With r2SCAN on r2SCAN+rVV10 geometries, we obtain for a surface Si atom (bonded to 3 Si, and to Si of the adsorbate; 0.3 Å below the adsorbate-free surface's top heavy atom) beside reacted SiH3(NEt2) (split into SiH3 (on Si) and C4H10N (on Si)) on bare Si(100), with buckled dimers (p(2×2)) (coverage 0.85 per nm²) (remark: other products may be lower) an atoms-in-molecules (AIM) charge on Si in the ground state of -0.06 e and a final-state Bader charge of Si, including the core-hole charge of -1.49 e.